First-principles data

With r²SCAN, we obtain for AuAsSe (space group P1) a heat of formation of -0.03 eV/atom.
With r²SCAN, we obtain for Cu5Se4O12Cl2 (space group P21/c, No. 14) a heat of formation of -0.79 eV/atom.
With r²SCAN, we obtain for Rh2RaO6 (space group P-31m, No. 162) a heat of formation of -1.30 eV/atom.
Calculations on Cd2CuTeO6 (space group C2/m, No. 12) with r²SCAN yield a heat of formation of -1.14 eV/atom.
With r2SCAN+rVV10, we obtain for BiYTe (space group I4/mmm, No. 139) a heat of formation of -1.19 eV/atom.
With r²SCAN, we obtain for RhRuSr2Si2 (space group P-4m2, No. 115) a heat of formation of -0.76 eV/atom.
With r2SCAN+U, we obtain for Fe3Na5F14 (space group P21/c, No. 14) a heat of formation of -2.83 eV/atom.
With r²SCAN, we obtain for HfRb2F6 (space group P-3m1, No. 164) a heat of formation of -3.70 eV/atom.
Calculations on SrCaPd2In4 (space group Amm2) with r²SCAN yield a heat of formation of -0.70 eV/atom.
With r2SCAN+rVV10, we obtain for UK3Rb2S6 (space group C2/m, No. 12) a heat of formation of -1.37 eV/atom.
With r2SCAN+U, we obtain for Li4FeNbO6 (space group C2) a heat of formation of -2.42 eV/atom.
With r2SCAN+rVV10, we obtain for C9H5N2NiS2 (space group C2/c, No. 15) a heat of formation of 0.18 eV/atom.